Simulation summary

We ran PBEsol on LuIn3 (Pm-3m) and found that its energy of formation is -0.38 eV per atom.
When Sc₃AlO₆ (R3) is calculated with MACE-MPA-0 (machine-learned potential), the energy of formation is -3.51 eV per atom.